According to HSE06 on r2SCAN+rVV10 geometries, boron replacing aluminum paired with oxygen replacing nitrogen at the 180-degree domain wall on (11-20) in wurtzite AlN (the armchair inversion boundary, charge +1, defect at (0.333, 0.667, 0) and (-0.333, 0.333, 0) of the non-polar parent's cell, one defect per 107 Å² of wall) (remark: not checked against measurements; uncorrected for its images' field, which can attract the wall) has a binding energy to the wall (positive if they attract) of 0.469 eV and a size of its energy difference between the two domains of 0.000 eV.
At the LDA on r2SCAN+rVV10 geometries level, Ca substituting for Al at the 180° domain wall on (11-20) in wurtzite AlN (the armchair inversion boundary, charge -1, one defect per 107 Å² of wall) (remark: not checked against measurements; uncorrected for its images' field, which can attract the wall) shows a binding energy to the wall (positive if they attract) of 0.054 eV and a size of its energy difference between the two domains of 0.000 eV.
At the r2SCAN on r2SCAN+rVV10 geometries level, W_Nb at the 180° (11-20) DW in R3c-LiNbO3 (the Y wall, charge +1, defect at (0, 0, 0) of the non-polar parent's rhombohedral cell, one defect per 82 Å² of wall) (remark: not checked against measurements; uncorrected for its images' field, which can attract the wall) shows a binding energy to the wall (positive if they attract) of 0.003 eV and a size of its energy difference between the two domains of 0.002 eV.
According to PBEsol on r2SCAN+rVV10 geometries, a vacancy of O at the head-to-tail 90° domain wall on (011) in polar orthorhombic (Pca21) HfO2 (a twin that exchanges b and c, by the operation (a,c,b), charge 0, defect at (0.25, 0.75, 0.75) of the non-polar parent's cell, 3-fold O site, one defect per 74 Å² of wall) (remark: not checked against measurements; the wall slides freely from some places) has a binding energy to the wall (positive if they attract) of 0.250 eV.